{"formula": "beta-silicon nitride", "case": "Se replacing N (Se_{N}), at the N site with 3 Si neighbors (average distance 1.74 Å), spin moment 0 μB in the -1 charge state and 1 μB in the -2 charge state, with the -1 charge state in a metastable structure", "xc": "DFT-HSE06", "remark": "it has rearranged away from the named sites; one charge is never the lowest (negative U); such values missed their lab check", "full width at half maximum of the emission band at 0 K for hole capture at charge -2 [eV]": 0.47}
{"formula": "silicon-I", "case": "B–H complex (B_{Si}–H_{i}), charge 0, atom: Si with 1 H at 1.61 Å, 3 Si at 2.34 Å and 1 B at 2.95 Å, 1.6 Å from the defect", "xc": "r2SCAN ΔSCF", "remark": "such values missed their lab check; one k-point can split like atoms by about 0.3 eV; the frozen core may make Si's shifts 10 to 20% too large", "initial-state term of ΔE_B(Si 2p) (defective minus perfect crystal) [eV]": 0.75, "screening contribution to the Si 2p binding-energy shift with respect to the pristine crystal [eV]": -0.06}
{"formula": "gas-phase reaction Al(C2H5)2Cl → Al(C2H5)(CH2)Cl + CH3", "xc": "a collision-limit estimate on PBE0-D3(BJ) with Lindemann falloff", "remark": "not checked against measurements", "log₁₀ k_ub (s⁻¹), upper bound at T = 300 °C and p(N2) = 100 Pa": -11.8}
{"formula": "polar Pca2₁ ZrO2 containing Fe on 6.25% of cation sites together with compensating O-site vacancies on 1.56% of O sites", "case": "stress-free, single Zr30Fe2O63 special quasirandom structure, collective polarization reversal through the Pbcm intermediate with oxygen crossing the cation planes", "xc": "HSE06 on r2SCAN+rVV10 geometries", "remark": "not checked against measurements", "ferroelectric switching energy barrier [meV per formula unit]": 148.6}
{"formula": "titanium trialuminide", "sg": "I4/mmm", "case": "(110) cleavage, D022 structure, cut between atomic planes 1.35 Å apart, with Al outermost on one side and Ti and Al on the other", "xc": "DFT-r2SCAN", "remark": "not checked against measurements; r2SCAN probably overstates the clean faces' magnetism", "rigid W_sep (both faces together, unrelaxed) [J m⁻²]": 4.02, "peak tensile stress in unrelaxed cleavage [GPa]": 25.9, "opening δ at σ_max [Å]": 0.6, "unrelaxed cleavage energy per broken bond [eV]": 0.48}
{"formula": "Al0.83Sc0.17N in the flat-layer P6_3/mmc-type hexagonal structure (planarity imposed), 4.17% of cation sites occupied by In", "case": "no applied stress, one SQS realization with cell contents Al38Sc8In2N48", "xc": "r2SCAN+rVV10", "average Bader charge per Al atom [e]": 2.52, "average Bader charge per In atom [e]": 1.66, "average Bader charge per Sc atom [e]": 1.88, "average Bader charge per N atom [e]": -2.38}
{"formula": "R3m-phase InGaZnO4 doped on the In site at Nb/(Nb + In) = 25 at.% (3.1×10²¹ Nb atoms/cm³)", "case": "crystal with Ga and Zn in separate layers, periodic array of neutral dopants, at the undoped r2SCAN lattice, site symmetry 3m", "xc": "DFT-r2SCAN", "remark": "not checked against measurements; another form is close in energy, and other methods may prefer it", "mean Nb nearest-neighbour bond length [Å]": 2.116, "shortest nearest-neighbour bond length at the niobium atom [Å]": 2.109, "length of the longest bond between niobium and its nearest neighbours [Å]": 2.124, "Nb off-centering distance [Å]": 0.04, "supercell magnetic moment per dopant atom [μ_B]": 1.55, "mean NN distance d_NN of the replaced atom (undoped host) [Å]": 2.188}
{"formula": "clean Cu(111) surface", "case": "reaction Ru(dmbd)(CO)3 → Ru(dmbd)(CO)2* + CO* (Ru(dmbd)(CO)3 = tricarbonyl(2,3-dimethylbutadiene)ruthenium) at a full inhibitor layer of acetic acid (bound by AcOH → C2H3O2* + ½ H2; 6.7 per nm²), less one molecule per cell,, supercell area 1.48 nm², p_gas = 10 Pa", "xc": "transition-state theory on rev-vdW-DF2//r2SCAN+rVV10", "remark": "not checked against measurements; a higher saddle may lie on the way; a surface atom is drawn up, over an unknown barrier; an unconfirmed saddle; with estimated vibrations", "decadic logarithm of the rate coefficient in s⁻¹ for reaction out of the adsorbed state at 250 °C": -12.3}
{"formula": "amorphous In-Ga-Zn oxide (In:Ga:Zn = 1:1:2)", "case": "Ga atom (bonded to 4 O; 3.38 Å from the defect) at interstitial H (charge -1; as a hydroxyl; nearest metals Ga at 2.4 Å, In at 2.7 Å, In at 2.8 Å, Zn at 3.0 Å and In at 3.0 Å)", "xc": "LAK on r2SCAN geometries", "remark": "such values missed their lab check; a learned potential made the glass; it may ionize in a larger cell; metals trap two of the electrons, and in HSE06 such forms are almost never as stable as charge +1; includes a lasting rearrangement of the glass", "⁷¹Ga quadrupolar coupling constant C_Q [MHz]": 11.5}
{"formula": "gas-phase dissociative ionization e⁻ + HfEtCl3 → HfCl3⁺ + C2H5 + 2 e⁻", "xc": "B2GP-PLYP-D3(BJ)//ωB97X-D3(BJ)", "remark": "not checked against measurements", "0 K thermochemical threshold energy [eV]": 10.95}
{"formula": "CH2C(C)CC* dissociation into CH2CCC* and C* on Ru(0001)", "xc": "optB88-vdW//rev-vdW-DF2", "remark": "not checked against measurements", "reaction energy at infinite separation of the adsorbed species [eV]": -0.17}
{"formula": "m-ZrO2(-111) hydroxylated with 4.5 bridging OH nm⁻²", "case": "inhibitor layer of ethanol (bound by EtOH + OH* → C2H5O* + H2O), 1.33 nm² supercell", "xc": "rev-vdW-DF2//r2SCAN+rVV10", "remark": "r2SCAN+rVV10 missed its lab check on layers' densities and losses", "differential adsorption reaction energy per molecule, 0 → 0.8 molecules/nm² (negative = exothermic) [eV]": -0.17, "differential adsorption reaction energy per molecule, 0.8 → 1.5 molecules/nm² (negative = exothermic) [eV]": -0.17, "differential adsorption reaction energy per molecule, 1.5 → 2.3 molecules/nm² (negative = exothermic) [eV]": -0.19, "differential adsorption reaction energy per molecule, 2.3 → 3 molecules/nm² (negative = exothermic) [eV]": -0.19, "differential adsorption reaction energy per molecule, 3 → 3.8 molecules/nm² (negative = exothermic) [eV]": -0.18, "differential adsorption reaction energy per molecule, 3.8 → 4.5 molecules/nm² (negative = exothermic) [eV]": -0.12}
{"formula": "C⁺ elimination from C2H⁺ in vacuum to yield CH", "case": "parent molecule: ethynyl radical", "xc": "ωB97M-V//ωB97X-D3(BJ)", "remark": "not checked against measurements", "E_diss at 0 K [eV]": 7.33}
{"formula": "W on Hf's site in a stack of orthorhombic Hf0.5Zr0.5O2 between W(001) electrodes", "case": "interface 1, 1.7 Å from the electrode's outermost plane, site with 6 O neighbours, 7.5×10¹³ per cm²", "xc": "DFT-PBEsol", "remark": "one site in one model; the defect moves or rebonds away from this site; includes another atom's leaving its site", "number of electrons transferred from the defect to the electrode (Bader)": -1.30, "net atomic charge of W from Bader analysis [e]": 0.21}
{"formula": "AuCu3-type LuPd3", "case": "cell and coordinates from the r²SCAN meta-GGA", "xc": "DFT-r2SCAN", "average Fermi velocity [×10⁵ m/s]": 6.71}
{"formula": "gaseous Rh(allyl)3", "case": "name: tris(allyl)rhodium", "xc": "r2SCAN-D4//ωB97X-D3(BJ)", "remark": "not checked against measurements", "vertical ionization energy [eV]": 7.51, "adiabatic ionisation energy [eV]": 6.84, "AEA with rearrangement upon electron attachment [eV]": 0.19, "VDE (rearranged anion) [eV]": 1.32}